Calculated properties

[SG4] orthorhombic Nb2B [No. 58]: calculated VBM–CBM gap = 0.00 eV